Calculated properties

| Formula | Case | Theory | Remark | Result |
|---|---|---|---|---|
| a-HfO$_2$ (6.7 OH/nm²) | reaction Hf(NMe2)4 → HfC8H24N4(H)* (in which the surface's O-H bond parts, with what it took from the surface in brackets; Hf(NMe2)4 = tetrakis(dimethylamido)hafnium) at a full inhibitor layer of 1-hexyne (bound by BuCCH + OH* → C6H9* + H2O; 5.0 per nm²), less one molecule per cell,, lateral cell area: 1.19 nm² | ωB97M-V//r2SCAN+rVV10 | not checked against measurements; from a constrained structure, not a true saddle; one patch of a glass that a learned potential made; the top may be a constrained point on the way into the layer | transition-state energy (relative to the separated reactants) -0.93 eV |
| a-Al$_2$O$_3$ (7.2 OH/nm²) | reaction O-H* + MoO2Cl2 → O-MoO2Cl* + HCl at a full inhibitor layer of (dimethylamino)dimethyl(3,3,3-trifluoropropyl)silane (bound by SiMe2(C2H4CF3)(NMe2) + H* → SiC5H10F3* + C2H7N; 1.8 per nm²), less one molecule per cell,, A = 1.11 nm², P = 10 Pa | transition-state theory on ωB97M-V//r2SCAN+rVV10 | not checked against measurements; one patch of a glass that a learned potential made; the slab has a lower form; with estimated vibrations | Arrhenius activation energy of the reaction from the adsorbed state (400 °C) 0.98 eV; log10 of the rate constant of the reaction from the adsorbed state in s⁻¹ (400 °C) 5.9; log10 of the reverse rate constant in s⁻¹ (400 °C) 10.0; log10 of the reaction probability per collision (400 °C) -1.1 |
| pristine Ru(0001) | reaction Ir(MeCp)(chd) → Ir(MeCp)* + chd* (Ir(MeCp)(chd) = (1,3-cyclohexadiene)(methylcyclopentadienyl)iridium), A = 1.01 nm², P = 10 Pa | transition-state theory on rev-vdW-DF2//r2SCAN+rVV10 | this method missed its lab check on sticking probabilities; crowded by its periodic images; the adsorbed molecule has a nearly broken bond; the saddle covers only part of the step; with estimated vibrations | log10 of the net rate per site in s⁻¹, ignoring competing reactions (150 °C) -3.2; log10 of the net rate per site in s⁻¹, ignoring competing reactions (250 °C) 0.2; log10 of the net rate per site in s⁻¹, ignoring competing reactions (350 °C) 2.4; log10 of the net rate per site in s⁻¹, ignoring competing reactions (450 °C) 3.7 |
| bare W(110) | reaction [C6H5N]H* + Hf(NMe2)4 → [C6H5N]Hf(NMe2)3* + HNMe2 (Hf(NMe2)4 = tetrakis(dimethylamido)hafnium) at a full inhibitor layer of aniline (bound by aniline → C6H6N* + ½ H2; 2.7 per nm²), 1.48 nm² cell, gas at 10 Pa | transition-state theory on rev-vdW-DF2//r2SCAN+rVV10 | not checked against measurements; with estimated vibrations | log10 of the net rate per site in s⁻¹, ignoring competing reactions (150 °C) -9.0; log10 of the net rate per site in s⁻¹, ignoring competing reactions (250 °C) -8.6; log10 of the net rate per site in s⁻¹, ignoring competing reactions (350 °C) -8.3 |
| OCH$_3$-covered SiO$_2$(101) in the α-cristobalite phase with an areal density of 4.9 OCH$_3$/nm² | MoCl5 adsorbed, A = 1.63 nm², P = 10 Pa | transition-state theory on HSE06-D3(BJ)//r2SCAN+rVV10 | not checked against measurements | log10 of the equilibrium fractional coverage by the intact molecule, ignoring reactions (250 °C) -6.7 |
| GaN(0001) with 3/4 ML OH and 1/4 ML H$_2$O on the top-layer Ga atoms | tricarbonyl(trimethylenemethane)ruthenium adsorbed, lateral cell area: 1.05 nm² | optB88-vdW//r2SCAN+rVV10 | not checked against measurements; the polar slab has an unscreened field; the slab has a lower form | molecular adsorption energy (negative if bound) -0.61 eV |
| bare cubic TaN(100), distorted | reaction HfCl4 → HfCl3* + Cl* at a full inhibitor layer of acetic acid (bound by AcOH → C2H3O2* + ½ H2; 5.2 per nm²), 1.54 nm² cell, gas at 10 Pa | transition-state theory on r2SCAN+rVV10 | not checked against measurements; its electronic state is in doubt; the ideal slab's distortion is peculiar to this cell; with estimated vibrations | log10 of the prefactor of the reaction from the adsorbed state in s⁻¹ (250 °C) 11.6; log10 of the rate constant of the reaction from the adsorbed state in s⁻¹ (250 °C) -4.2 |
| TiN (100), bare | reaction [C2H5S]* + Ru(EtCp)2 → EtCp* + [C2H5S]Ru(EtCp) (Ru(EtCp)2 = bis(ethylcyclopentadienyl)ruthenium) at a full inhibitor layer of ethanethiol (bound by EtSH → C2H5S* + ½ H2; 5.0 per nm²), A = 1.78 nm², P = 10 Pa | transition-state theory on rev-vdW-DF2//r2SCAN+rVV10 | not checked against measurements; a higher saddle may lie on the way; no saddle was found; the products lie above the transition state; with estimated vibrations | log10 of the reaction probability per collision (250 °C) -35.4 |
| bare Cu(111) versus methylated amorphous SiO2 (a model of SiOCH), with 2.8 Si-CH3 and 1.4 OH per nm² | initial uptake of triisobutylaluminium with no inhibitor, precursor at 10 Pa | transition-state theory on optB88-vdW//r2SCAN+rVV10 (no better than guessing on published processes) | r2SCAN+rVV10 missed its lab check on sticking probabilities; first steps on ideal surfaces, not a film's selectivity; one patch of a glass that a learned potential made; the slab may have a lower form; this approach missed its lab check on selectivity; uptake on Cu(111) may be too high | log10 of the uptake rate on Cu(111) over that on SiOCH (150 °C) 0.0; log10 of the uptake rate on Cu(111) over that on SiOCH (250 °C) 0.0; log10 of the uptake rate on Cu(111) over that on SiOCH (350 °C) -0.3 |
| bare Mo(110) | reaction [C4H12O3Si]* + Mo(CO)6 → [C4H12O3Si]Mo(CO)5* + CO at a full inhibitor layer of butyltrihydroxysilane (bound by Si(nBu)(OH)3 → SiC4H11O3* + ½ H2; 5.2 per nm²), 1.54 nm² cell, gas at 10 Pa | transition-state theory on rev-vdW-DF2//r2SCAN+rVV10 | not checked against measurements; from a constrained structure, not a true saddle; the final products' energy is unknown; the reference layer relaxed to a lower form; with estimated vibrations | log10 of the net rate per site in s⁻¹, ignoring competing reactions (150 °C) -59.1; log10 of the net rate per site in s⁻¹, ignoring competing reactions (250 °C) -48.5; log10 of the net rate per site in s⁻¹, ignoring competing reactions (350 °C) -41.3 |
| amorphous Si$_3$N$_4$ surface with 4.3 NH$_2$ nm⁻² and 4.3 NH nm⁻² | HfCl4 adsorbed on a full inhibitor layer of phenol (bound by phenol → C6H5O* + H*; 1.7 per nm²), less one molecule per cell,, lateral cell area: 1.16 nm² | transition-state theory on optB88-vdW//r2SCAN+rVV10 | not checked against measurements; one patch of a glass that a learned potential made; the slab has a lower form; with estimated vibrations | Arrhenius activation energy of molecular desorption (250 °C) 2.00 eV; log10 of the rate constant of molecular desorption in s⁻¹ (150 °C) -5.0; log10 of the rate constant of molecular desorption in s⁻¹ (250 °C) -0.4; log10 of the rate constant of molecular desorption in s⁻¹ (350 °C) 2.6 |
| amorphous MoO$_3$ with 4.1 × 10¹⁴ OH/cm² (model of Mo native oxide) | reaction O-[C5H5N]* + MoO2Cl2 → O-MoOCl2(O[C5H5N])* at a full inhibitor layer of pyridine (bound by pyridine → C5H4N* + H*; 2.0 per nm²), less one molecule per cell,, lateral cell area: 1.46 nm² | optB88-vdW//r2SCAN+rVV10 | not checked against measurements; one patch of a glass that a learned potential made | reaction energy (from the separated reactants to the adsorbed products) 0.05 eV |
| pristine Cu(111) | reaction [C4H9S]* + SiH3(NSi2H6) → NSi2H6* + [C4H9S]SiH3 at a full inhibitor layer of butanethiol (bound by BuSH → C4H9S* + ½ H2; 6.1 per nm²), less one molecule per cell,, lateral cell area: 1.48 nm² | r2SCAN+rVV10 | an unconfirmed saddle; other bonds change too | Bader charge of the reacting Cu atom at the transition state 0.28 e; Bader charge of the reacting S atom at the transition state -0.69 e; Bader charge of the reacting Si atom at the transition state 2.03 e; Bader charge of the reacting N atom at the transition state -2.19 e |
| pristine NiSi(010) in the Pnma setting, where b is the smallest lattice parameter | reaction [C4H9S]* + Hf(NMe2)4 → NMe2* + [C4H9S]Hf(NMe2)3 (Hf(NMe2)4 = tetrakis(dimethylamido)hafnium) at a full inhibitor layer of butanethiol (bound by BuSH → C4H9S* + H*; 4.4 per nm²), less one molecule per cell,, A = 1.13 nm², P = 10 Pa | transition-state theory on optB88-vdW//r2SCAN+rVV10 | not checked against measurements; from a constrained structure, not a true saddle; other bonds change too; the reference layer relaxed to a lower form; the slab has a lower form; with estimated vibrations | log10 of the reverse rate constant in s⁻¹ (250 °C) -9.8 |
| hydroxylated rutile SnO$_2$ (110) slab with 4.7 terminal OH/nm² and 4.7 bridging OH/nm² | reaction O-H* + Hf(NMe2)4 → O-Hf(NMe2)3* + HNMe2 (Hf(NMe2)4 = tetrakis(dimethylamido)hafnium), A = 1.29 nm², P = 10 Pa | transition-state theory on rev-vdW-DF2//r2SCAN+rVV10 | this method missed its lab check on sticking probabilities; a lower, reacted state exists; an upper limit; no saddle was found; sensitive to the slab's thickness | log10 of the reaction probability per collision (250 °C) 0.0 |
| OH/H-terminated Si$_{0.5}$Ge$_{0.5}$(100) (Si-OH and Ge-H on every dimer, alternating from side to side along the row) | reaction O-H* + MoCl5 → O-MoCl4* + HCl, lateral cell area: 1.22 nm² | optB88-vdW//r2SCAN+rVV10 | r2SCAN+rVV10 missed its lab check on barriers; one random arrangement of the alloy | activation barrier (from the adsorbed state) 0.69 eV; transition-state energy (relative to the separated reactants) -1.00 eV |
| Si(100)-(2×1) surface with one NH$_2$ and one H per dimer and all NH$_2$ groups aligned on one side of the row | reaction N-H* + MoOCl4 → N-MoOCl3* + HCl, A = 1.18 nm², P = 10 Pa | transition-state theory on rev-vdW-DF2//r2SCAN+rVV10 | this method missed its lab check on sticking probabilities; an electron probably moves on adsorption; the path was followed in a higher electronic state | Arrhenius activation energy of the reaction from the adsorbed state (250 °C) 0.52 eV; log10 of the rate constant of the reaction from the adsorbed state in s⁻¹ (250 °C) 6.3 |
| H-passivated Ge(100)-2×1 with each dimer atom bonded to one H | reaction aniline → NHPh* + H* (by N-H scission), lateral cell area: 1.28 nm² | rev-vdW-DF2//r2SCAN+rVV10 | not checked against measurements | reaction energy (from the separated reactants to the adsorbed products, with the surface annealed) 0.09 eV |
| AlN(0001), with NH2 on three in four of the top Al atoms and NH3 on the rest, carrying the product of Ru(chd)(CO)3 → Ru(chd)(CO)2* + CO | H2 adsorbed, lateral cell area: 1.00 nm² | r2SCAN+rVV10 | the polar slab has an unscreened field | change in the cell's dipole moment on adsorption (positive if its positive end points outward) 0.41 e Å; zero-point correction to the adsorption energy 0.17 eV; harmonic entropy of adsorption (250 °C, 1 bar) -123 J/(mol K) |
| a-InGaZnO$_4$ (6.9 OH/nm²) | (1-ethyl-1,4-cyclohexadiene)(ethylbenzene)ruthenium adsorbed, A = 1.16 nm², P = 10 Pa | transition-state theory on r2SCAN+rVV10 | not checked against measurements; crowded by its periodic images; one patch of a glass that a learned potential made; the slab has a lower form | log10 of the equilibrium fractional coverage by the intact molecule, ignoring reactions (250 °C) -3.4 |
| Cu2O(100) with 5.6 bridging OH per nm² (a model of copper's native oxide) versus amorphous Si3N4 with 4.3 NH2 and 4.3 NH per nm² | initial uptake of bis(acetylacetonato)dioxomolybdenum with no inhibitor, precursor partial pressure 10 Pa | transition-state theory on rev-vdW-DF2//r2SCAN+rVV10 (no better than guessing on published processes) | this method missed its lab check on sticking probabilities; first steps on ideal surfaces, not a film's selectivity; one patch of a glass that a learned potential made; the slab has a lower form; this approach missed its lab check on selectivity; uptake on Si3N4 may be too low; uptake on oxidised Cu may be too high | log10 of the uptake rate on oxidised Cu over that on Si3N4 (150 °C) 0.9; log10 of the uptake rate on oxidised Cu over that on Si3N4 (250 °C) 0.6; log10 of the uptake rate on oxidised Cu over that on Si3N4 (350 °C) 0.4 |